Computed values

1. (0001) surface of ruthenium carrying 4.0 Cl per nm² on the terrace, etch step *RuCl3 + *Cl → RuCl4(g) (the Ru is an adatom, and takes Cl from the terrace), A = 1.01 nm² per surface cell: rev-vdW-DF2//r²SCAN+rVV10 (remark: not checked against measurements; a structure isn't fully relaxed; its electronic state is in doubt; the open-shell product is less sure) reaction energy (to the separated products) 5.80 eV
2. dissociation of adsorbed CH3NCH2 into adsorbed CH3NCH and H on Mo(321): RPBE//rev-vdW-DF2 (remark: not checked against measurements) reaction energy (each species adsorbed separately) -0.41 eV